First-principles data

formula & symmetry & method & ρ [g/cm3] & cohesive energy of the solid [eV atom⁻¹] & density of states at the Fermi level [per eV per atom] \\
\hline
tetragonal KRh$_{2}$Sb$_{2}$ & #139 & r2SCAN+rVV10 & 6.61 & 4.13 & 0.337 \\